Relaxed structures from a DFT study of these cases:
- the reaction Ga(SCH3)2* + CH3SH(g) → Ga(SCH3)3* + H* (on O) at a top Ga atom (originally bonded to 3 O) on bare β-Ga2O3(010)
- the reaction Ga(SCH3)3* + 3 H* (on O) → Ga vacancy holding 3 H + Ga(SCH3)3(g) at a top Ga atom (originally bonded to 3 O) on bare β-Ga2O3(010)
- the reaction Ga* + 3 CH3SH(g) → Ga vacancy holding 3 H + Ga(SCH3)3(g) at a top Ga atom (originally bonded to 3 O) on bare β-Ga2O3(010)
- the etch reaction 1/2 Ga2O3(s) + 3 CH3SH(g) → Ga(SCH3)3(g) + 1.5 H2O(g) of bulk Ga2O3 (C2/m)
- a top Ga atom (originally bonded to 3 O) carrying 2 SCH3 (the surface has 2 H on its O atoms) on bare β-Ga2O3(010)
- a top Ga atom (originally bonded to 3 O) carrying 3 SCH3 (the surface has 3 H on its O atoms) on bare β-Ga2O3(010)

They can include metastable forms and reference structures, such as a clean host or a free molecule. Learned potentials proposed many of the starting structures, and made any amorphous part.

A slab (C3Ga48H12O72S3), relaxed in r2SCAN+rVV10 with the first 40 atoms held:
138
Lattice="11.595 0 0 -2.9132 11.8541 0 0 0 27.5" pbc="T T F"
O 1.456 0.069 6.014
O 7.253 0.069 6.014
O 1.499 3.641 6.036
O 7.296 3.641 6.036
O 4.134 3.983 6
O 9.931 3.983 6
O -1.263 7.878 6
O 4.535 7.878 6
O 1.372 8.219 6.035
O 7.17 8.219 6.035
O 1.416 11.791 6.014
O 7.213 11.791 6.014
Ga 1.415 1.8 6.404
Ga 7.213 1.8 6.404
Ga -0.049 4.481 6.366
Ga 5.748 4.481 6.366
Ga 2.92 7.38 6.366
Ga 8.718 7.38 6.366
Ga 1.456 10.06 6.404
Ga 7.253 10.06 6.404
Ga 4.34 0.983 7.488
Ga 10.137 0.983 7.488
Ga 3.006 4.064 7.471
Ga 8.803 4.064 7.471
Ga -0.135 7.796 7.471
Ga 5.663 7.796 7.471
Ga -1.469 10.877 7.488
Ga 4.329 10.877 7.488
O 0.099 5.854 7.574
O 5.896 5.854 7.574
O 2.772 6.006 7.574
O 8.57 6.006 7.574
O 0.068 2.008 7.723
O 5.866 2.008 7.723
O 2.818 2.07 7.684
O 8.616 2.07 7.684
O 0.053 9.79 7.684
O 5.85 9.79 7.684
O 2.803 9.852 7.722
O 8.6 9.852 7.722
O 4.2 4.067 9.03
O 9.984 4.065 9.048
O -1.331 7.788 9.029
O 4.481 7.782 9.044
O 4.291 0.033 9.14
O 10.097 0.041 9.115
O 1.568 3.872 9.102
O 7.355 3.858 9.124
O 1.309 8.001 9.13
O 7.1 7.994 9.109
O -1.423 11.843 9.099
Ga 1.339 1.891 9.246
Ga 7.122 1.857 9.245
Ga 0.015 4.896 9.182
Ga 5.811 4.912 9.169
Ga 2.865 6.951 9.181
Ga 8.636 6.955 9.18
Ga 1.564 9.985 9.209
Ga 7.294 9.988 9.249
O 4.357 11.806 9.17
Ga 3.006 4.011 10.502
Ga 8.79 4.033 10.516
Ga -0.161 7.798 10.49
Ga 5.68 7.871 10.539
O 2.783 2.076 10.649
O 0.063 9.787 10.635
O 5.86 9.8 10.607
Ga -1.499 10.867 10.637
Ga 4.307 1.024 10.71
Ga 10.129 1.037 10.658
O 0.137 1.917 10.722
O 8.55 2.053 10.691
O 0.068 5.923 10.682
O 2.804 5.91 10.665
O 8.634 5.943 10.69
O 5.872 5.956 10.654
O 8.52 9.96 10.722
O 5.949 1.834 10.76
O 2.708 10.005 10.771
Ga 4.354 10.852 10.791
O 4.268 4.01 11.981
O 10.063 4.012 12.031
O 4.413 7.848 12.016
O -1.349 7.865 12.032
O 1.495 3.865 12.132
O 7.299 3.889 12.08
O 1.441 7.993 12.134
Ga 1.339 9.976 12.091
O 10.056 0.069 12.226
Ga 5.79 4.965 12.197
O 7.155 7.984 12.157
O -1.331 11.852 12.182
O 4.282 0.011 12.311
Ga 7.12 1.869 12.279
Ga 0.015 4.982 12.302
Ga 2.9 6.832 12.274
Ga 8.674 6.938 12.277
Ga 1.213 1.899 12.355
Ga 7.542 9.999 12.393
O 4.324 11.772 12.469
Ga 2.976 4.071 13.34
Ga 8.755 4.096 13.317
Ga -0.023 7.762 13.35
Ga 5.598 7.953 13.43
O 6.031 9.763 13.514
O 5.714 2.167 13.615
Ga 10.069 1.15 13.738
O 2.846 2.307 13.727
O 8.551 2.301 13.702
O 5.967 6.059 13.742
O 0.225 9.594 13.661
Ga -1.285 10.754 13.713
O 0.082 1.907 13.824
O 2.984 5.804 13.762
O 8.498 5.831 13.768
O -0.023 6.033 13.786
O 8.781 9.881 13.768
Ga 4.098 0.959 13.919
H 6.971 5.983 13.931
Ga 4.633 10.844 14.127
H 6.164 2.287 14.459
O 2.461 0.085 14.893
H 1.89 0.873 14.947
S 3.935 8.62 15.031
S 5.59 0.023 15.43
S 6.339 11.756 15.535
H 1.35 9.89 15.795
H 8.068 1.959 16.046
H 5.955 8.99 16.344
C 1.802 10.644 16.432
C 4.957 8.604 16.544
C 8.646 1.237 16.613
H 5.012 7.572 16.883
H 1.03 11.175 16.983
H 9.513 1.721 17.062
H 2.509 10.191 17.123
H 4.485 9.212 17.314
H 8.031 0.792 17.391

A slab (C3Ga48H12O72S3), relaxed in r2SCAN+rVV10 with the first 40 atoms held:
138
Lattice="11.595 0 0 -2.9132 11.8541 0 0 0 27.5" pbc="T T F"
O 1.456 0.069 6.014
O 7.253 0.069 6.014
O 1.499 3.641 6.036
O 7.296 3.641 6.036
O 4.134 3.983 6
O 9.931 3.983 6
O -1.263 7.878 6
O 4.535 7.878 6
O 1.372 8.219 6.035
O 7.17 8.219 6.035
O 1.416 11.791 6.014
O 7.213 11.791 6.014
Ga 1.415 1.8 6.404
Ga 7.213 1.8 6.404
Ga -0.049 4.481 6.366
Ga 5.748 4.481 6.366
Ga 2.92 7.38 6.366
Ga 8.718 7.38 6.366
Ga 1.456 10.06 6.404
Ga 7.253 10.06 6.404
Ga 4.34 0.983 7.488
Ga 10.137 0.983 7.488
Ga 3.006 4.064 7.471
Ga 8.803 4.064 7.471
Ga -0.135 7.796 7.471
Ga 5.663 7.796 7.471
Ga -1.469 10.877 7.488
Ga 4.329 10.877 7.488
O 0.099 5.854 7.574
O 5.896 5.854 7.574
O 2.772 6.006 7.574
O 8.57 6.006 7.574
O 0.068 2.008 7.723
O 5.866 2.008 7.723
O 2.818 2.07 7.684
O 8.616 2.07 7.684
O 0.053 9.79 7.684
O 5.85 9.79 7.684
O 2.803 9.852 7.722
O 8.6 9.852 7.722
O 4.187 4.072 9.032
O 9.984 4.073 9.049
O -1.336 7.8 9.025
O 4.287 0.027 9.128
O 10.099 0.032 9.112
O 1.556 3.873 9.111
O 7.361 3.866 9.1
O 4.478 7.789 9.051
O 1.304 8.005 9.136
O 7.085 7.996 9.112
O -1.431 11.833 9.108
Ga 7.143 1.86 9.246
Ga 0.009 4.909 9.191
Ga 5.809 4.902 9.174
Ga 2.859 6.952 9.186
Ga 8.633 6.964 9.168
Ga 1.562 9.984 9.211
Ga 7.298 9.983 9.218
O 4.37 11.795 9.168
Ga 1.338 1.888 9.252
Ga 2.987 4.017 10.505
Ga 8.783 4.038 10.519
Ga -0.177 7.81 10.494
Ga 5.669 7.822 10.545
Ga 10.125 1.051 10.647
O 2.776 2.067 10.645
O 0.057 9.791 10.643
Ga -1.508 10.86 10.649
Ga 4.32 1.039 10.682
O 5.968 1.831 10.734
O 0.149 1.891 10.738
O 8.566 2.061 10.664
O 0.071 5.942 10.692
O 2.783 5.92 10.674
O 5.846 5.919 10.679
O 8.636 5.959 10.671
O 5.877 9.81 10.667
O 8.514 9.937 10.704
O 2.698 10.008 10.773
Ga 4.331 10.872 10.795
O 7.35 3.928 12.023
O 4.226 4.002 11.973
O 10.071 4.045 12.027
O -1.375 7.889 12.04
O 4.392 7.85 12.01
O 7.117 7.969 12.132
Ga 1.323 10.012 12.106
O 10.046 0.05 12.207
O 1.486 3.85 12.155
Ga 5.781 4.886 12.229
O 1.44 8.029 12.177
Ga 7.321 9.981 12.202
O -1.378 11.811 12.222
O 4.266 0.042 12.289
Ga 7.074 1.911 12.346
Ga 0.022 4.992 12.315
Ga 2.88 6.823 12.297
Ga 8.657 6.93 12.257
Ga 1.229 1.881 12.377
O 4.32 11.763 12.472
Ga 8.757 4.109 13.317
Ga 2.968 4.022 13.365
Ga -0.039 7.786 13.353
Ga 5.558 7.927 13.438
O 5.8 2.36 13.577
O 6.052 9.734 13.601
Ga 10.05 1.155 13.715
O 2.841 2.225 13.73
O 8.599 2.317 13.66
O 5.947 6.054 13.74
O 0.155 9.634 13.665
O 8.73 9.82 13.671
Ga 4.414 1.238 13.764
O 0.068 1.89 13.822
O 2.976 5.767 13.769
O 8.486 5.851 13.762
O -0.027 6.058 13.791
Ga -1.28 10.834 13.788
H 6.948 5.983 13.934
Ga 4.565 10.852 14.128
H 8.204 9.89 14.48
S 3.745 8.656 14.854
H 1.314 0.797 15.101
O -1.168 11.798 15.288
S 5.51 0.095 15.431
S 6.257 11.778 15.518
H 7.88 1.921 15.945
H 1.6 9.768 15.858
C 1.587 10.742 16.34
H 0.569 11.13 16.354
C 8.552 1.304 16.534
C 4.381 8.617 16.558
H 5.385 9.034 16.609
H 9.411 1.88 16.874
H 4.386 7.576 16.877
H 3.713 9.189 17.198
H 8.03 0.878 17.387
H 1.979 10.678 17.354

A slab (C3Ga48H12O72S3), relaxed in r2SCAN+rVV10 with the first 40 atoms held:
138
Lattice="11.595 0 0 -2.9132 11.8541 0 0 0 27.5" pbc="T T F"
O 1.456 0.069 6.014
O 7.253 0.069 6.014
O 1.499 3.641 6.036
O 7.296 3.641 6.036
O 4.134 3.983 6
O 9.931 3.983 6
O -1.263 7.878 6
O 4.535 7.878 6
O 1.372 8.219 6.035
O 7.17 8.219 6.035
O 1.416 11.791 6.014
O 7.213 11.791 6.014
Ga 1.415 1.8 6.404
Ga 7.213 1.8 6.404
Ga -0.049 4.481 6.366
Ga 5.748 4.481 6.366
Ga 2.92 7.38 6.366
Ga 8.718 7.38 6.366
Ga 1.456 10.06 6.404
Ga 7.253 10.06 6.404
Ga 4.34 0.983 7.488
Ga 10.137 0.983 7.488
Ga 3.006 4.064 7.471
Ga 8.803 4.064 7.471
Ga -0.135 7.796 7.471
Ga 5.663 7.796 7.471
Ga -1.469 10.877 7.488
Ga 4.329 10.877 7.488
O 0.099 5.854 7.574
O 5.896 5.854 7.574
O 2.772 6.006 7.574
O 8.57 6.006 7.574
O 0.068 2.008 7.723
O 5.866 2.008 7.723
O 2.818 2.07 7.684
O 8.616 2.07 7.684
O 0.053 9.79 7.684
O 5.85 9.79 7.684
O 2.803 9.852 7.722
O 8.6 9.852 7.722
O 4.207 4.069 9.029
O -1.318 7.776 9.037
O 4.486 7.785 9.046
O 4.279 0.046 9.15
O 10.09 0.027 9.1
O 1.574 3.877 9.118
O 7.357 3.854 9.121
O 9.98 4.067 9.051
O 1.317 8.007 9.143
O 7.107 7.988 9.097
O -1.426 11.85 9.094
Ga 1.35 1.897 9.226
Ga 7.105 1.856 9.248
Ga 0.009 4.893 9.183
Ga 5.824 4.917 9.179
Ga 8.643 6.949 9.187
Ga 2.873 6.954 9.171
Ga 1.56 9.997 9.214
Ga 7.297 9.976 9.245
O 4.353 11.803 9.172
Ga 3.041 4.011 10.506
Ga 8.783 4.032 10.528
Ga -0.151 7.796 10.499
Ga 5.706 7.863 10.543
Ga 10.081 1.006 10.642
O 0.055 9.802 10.645
O 5.873 9.802 10.603
Ga -1.509 10.866 10.628
Ga 4.304 1.03 10.733
O 0.074 1.937 10.65
O 8.532 2.044 10.692
O 2.775 2.091 10.663
O 0.093 5.907 10.697
O 2.792 5.911 10.664
O 8.647 5.935 10.69
O 5.857 5.952 10.66
O 8.522 9.953 10.714
O 5.943 1.843 10.766
O 2.684 10.049 10.783
Ga 4.358 10.84 10.794
O 10.093 3.96 12.026
O 4.252 4.075 12.013
O -1.344 7.819 12.035
O 4.401 7.936 11.984
O 7.324 3.91 12.081
O 1.433 8.035 12.124
O 7.163 7.964 12.117
Ga 1.323 10.038 12.107
O 1.567 0.044 12.151
O 10.064 0.054 12.218
O 1.496 3.788 12.241
Ga 2.923 6.928 12.19
Ga 1.034 1.883 12.262
Ga 7.144 1.867 12.28
Ga 0.006 4.952 12.298
Ga 5.831 5.029 12.274
Ga 8.652 6.893 12.312
O 4.257 0.072 12.366
Ga 7.523 9.961 12.388
O 4.338 11.751 12.468
Ga 8.765 4.103 13.335
Ga -0.045 7.813 13.336
Ga 3.036 4.006 13.382
Ga 5.614 7.862 13.441
O 6.037 9.691 13.54
O 5.765 2.159 13.583
O 8.571 2.295 13.694
O 2.719 5.825 13.722
O 5.718 6.064 13.74
O 0.204 9.632 13.657
O 8.796 9.891 13.733
Ga -1.304 10.816 13.706
Ga 10.049 1.112 13.753
O 0.081 1.858 13.825
O 8.786 5.827 13.783
O 0.232 6.069 13.771
H 1.71 5.928 13.937
Ga 4.145 1.02 14.016
Ga 4.624 10.792 14.115
O 3.066 2.482 14.259
H 6.164 2.44 14.414
O 2.46 0.121 14.869
S 3.799 8.656 14.94
H 1.93 0.936 14.953
S 5.629 0.063 15.485
S 6.343 11.706 15.529
H 1.388 9.928 15.862
H 8.093 1.92 16.059
H 5.77 8.878 16.35
C 4.738 8.565 16.504
C 1.794 10.717 16.487
C 8.673 1.191 16.617
H 4.711 7.527 16.831
H 0.985 11.261 16.968
H 9.549 1.664 17.059
H 2.46 10.305 17.241
H 4.278 9.198 17.261
H 8.061 0.747 17.398

A slab (C3Ga48H12O72S3), relaxed in r2SCAN+rVV10 with the first 40 atoms held:
138
Lattice="11.595 0 0 -2.9132 11.8541 0 0 0 27.5" pbc="T T F"
O 1.456 0.069 6.014
O 7.253 0.069 6.014
O 1.499 3.641 6.036
O 7.296 3.641 6.036
O 4.134 3.983 6
O 9.931 3.983 6
O -1.263 7.878 6
O 4.535 7.878 6
O 1.372 8.219 6.035
O 7.17 8.219 6.035
O 1.416 11.791 6.014
O 7.213 11.791 6.014
Ga 1.415 1.8 6.404
Ga 7.213 1.8 6.404
Ga -0.049 4.481 6.366
Ga 5.748 4.481 6.366
Ga 2.92 7.38 6.366
Ga 8.718 7.38 6.366
Ga 1.456 10.06 6.404
Ga 7.253 10.06 6.404
Ga 4.34 0.983 7.488
Ga 10.137 0.983 7.488
Ga 3.006 4.064 7.471
Ga 8.803 4.064 7.471
Ga -0.135 7.796 7.471
Ga 5.663 7.796 7.471
Ga -1.469 10.877 7.488
Ga 4.329 10.877 7.488
O 0.099 5.854 7.574
O 5.896 5.854 7.574
O 2.772 6.006 7.574
O 8.57 6.006 7.574
O 0.068 2.008 7.723
O 5.866 2.008 7.723
O 2.818 2.07 7.684
O 8.616 2.07 7.684
O 0.053 9.79 7.684
O 5.85 9.79 7.684
O 2.803 9.852 7.722
O 8.6 9.852 7.722
O 4.197 4.06 9.027
O 9.982 4.059 9.048
O -1.34 7.798 9.026
O 4.474 7.807 9.039
O 4.286 0.036 9.144
O 10.095 0.034 9.109
O 7.353 3.848 9.124
O 1.567 3.872 9.112
O 1.303 8.005 9.131
O 7.092 8.001 9.1
O -1.426 11.845 9.092
Ga 1.343 1.898 9.245
Ga 7.119 1.857 9.246
Ga 0.01 4.899 9.188
Ga 5.81 4.904 9.18
Ga 2.862 6.956 9.184
Ga 8.631 6.954 9.182
Ga 1.555 9.987 9.205
Ga 7.303 9.983 9.212
O 4.367 11.799 9.167
Ga 3.02 4.02 10.514
Ga 8.788 4.031 10.528
Ga -0.178 7.802 10.496
Ga 5.673 7.84 10.533
Ga 10.125 1.038 10.647
O 0.061 9.796 10.635
Ga -1.5 10.859 10.616
Ga 4.302 1.014 10.729
O 0.141 1.891 10.723
O 8.545 2.039 10.689
O 2.777 2.064 10.662
O 0.056 5.929 10.687
O 2.803 5.923 10.67
O 5.862 5.947 10.654
O 8.641 5.938 10.681
O 5.89 9.829 10.659
O 8.519 9.958 10.699
O 5.958 1.791 10.772
O 2.694 10.031 10.766
Ga 4.336 10.863 10.789
O 4.281 4.015 11.976
O 10.075 3.961 12.02
O -1.372 7.898 12.038
O 4.392 7.935 11.977
O 1.488 3.855 12.126
O 7.305 3.901 12.074
O 1.435 8.018 12.132
O 7.157 7.983 12.081
Ga 1.338 9.974 12.098
O 10.028 0.047 12.214
Ga 7.327 9.963 12.195
O -1.371 11.824 12.176
Ga 1.227 1.91 12.345
Ga 7.133 1.896 12.283
Ga 0 4.972 12.305
Ga 5.8 5.024 12.277
Ga 2.919 6.86 12.28
Ga 8.657 6.905 12.292
O 4.254 0.009 12.351
O 4.329 11.748 12.484
Ga 2.988 4.092 13.325
Ga 8.749 4.138 13.321
Ga -0.029 7.74 13.336
Ga 5.603 7.839 13.419
O 5.733 2.171 13.61
O 6.103 9.666 13.621
Ga 10.048 1.167 13.709
O 2.846 2.312 13.714
O 8.556 2.315 13.696
O 5.822 6.075 13.74
O 0.182 9.588 13.671
O 8.758 9.913 13.721
Ga -1.217 10.808 13.7
O 0.101 1.827 13.827
O 2.892 5.816 13.755
O 8.707 5.857 13.773
O 0.025 6.025 13.782
Ga 4.129 1.011 13.95
Ga 4.627 10.782 14.09
H 6.169 2.351 14.451
H 8.222 9.935 14.524
S 3.673 8.739 14.795
H 1.767 0.915 14.912
O 2.338 0.122 14.951
S 5.509 0.14 15.546
S 6.302 11.73 15.503
H 1.517 9.882 16.041
H 8.092 1.946 16.056
C 4.367 8.601 16.474
H 5.42 8.877 16.479
C 8.666 1.21 16.61
C 1.665 10.82 16.571
H 4.257 7.557 16.762
H 0.702 11.269 16.795
H 9.554 1.671 17.04
H 3.818 9.233 17.167
H 8.059 0.77 17.397
H 2.221 10.659 17.492
